First-principles data

1. bulk diffusion of Ru in Ir: r2SCAN (remark: this method missed its lab check; not relaxed in its magnetic state) migration energy of the Ru–vacancy pair on Ir sites 2.76 eV